DFT results

| Crystal | Method | Remark | Activation barrier from the adsorbed reactant [eV] |
|---|---|---|---|
| CH3N(CH2)CH2CH2N(CH3)CH3* dissociation to CH3N(CH3)CH2CH2N(CH2)CH2* + H* on the CoSi2(110) surface exposing both Co and Si | rev-vdW-DF2 | this method missed its lab check; the barrier may be too low, as DFT didn't follow the whole path | 1.08 |